BaZnO2 (space group P3_121), (01-12) facet
functional: DD-RSH-CAM, as a correction to r2SCAN
depth of the valence band maximum below the vacuum level from DD-RSH-CAM: 6.85 eV
EA (DD-RSH-CAM): 1.41 eV

BSe (space group P6_3mc), (0001) facet
functional: DD-RSH-CAM, as a correction to r2SCAN+rVV10
depth of the valence band maximum below the vacuum level from DD-RSH-CAM: 5.21 eV
EA (DD-RSH-CAM): 2.52 eV

GaOF (space group Pmmn), (001) facet
functional: DD-RSH-CAM, as a correction to r2SCAN+rVV10
depth of the valence band maximum below the vacuum level from DD-RSH-CAM: 10.79 eV
EA (DD-RSH-CAM): 3.56 eV

Ca2NF (space group I4_1/amd), (101) facet, atoms: as cut
functional: DD-RSH-CAM, as a correction to r2SCAN
depth of the valence band maximum below the vacuum level from DD-RSH-CAM: 3.26 eV
EA (DD-RSH-CAM): -0.33 eV

RbZnSb (space group P6_3/mmc), (0001) facet
functional: DD-RSH-CAM, as a correction to r2SCAN+rVV10
remark: about 2.4 eV more on a face of like energy
depth of the valence band maximum below the vacuum level from DD-RSH-CAM: 1.43 eV
EA (DD-RSH-CAM): -0.04 eV

Mg4CdS5 (space group I4/m), (001) facet, atoms: as cut
functional: DD-RSH-CAM, as a correction to r2SCAN
depth of the valence band maximum below the vacuum level from DD-RSH-CAM: 5.59 eV
EA (DD-RSH-CAM): 1.94 eV

CsBa3(CN2)(N3)F4 (space group Cmme), (001) facet
functional: DD-RSH-CAM, as a correction to r2SCAN+rVV10
depth of the valence band maximum below the vacuum level from DD-RSH-CAM: 3.42 eV
EA (DD-RSH-CAM): -2.52 eV